According to r2SCAN+rVV10, a tetragonal silver gallium sulfide (101)/tetragonal magnesium silicon arsenide (101) stack, fit 2 has a reversible work per unit area to separate the interface into two free surfaces of 0.99 J/m2 and an interfacial dipole step Δ_dip of 0.67 eV.